Simulation summary

DFT-PBEsol run on CsCl-type cobalt monoaluminide, pressure: 5 GPa finished: density of states within about 0.2 eV of the Fermi level = 0.388 states/eV per atom